crystal, symmetry, system, theory, K_0 [GPa]
Pt₂Sb, I4/mcm, -, r2SCAN meta-GGA, 164
NaTaN2, R-3m, no spin, r2SCAN meta-GGA, 147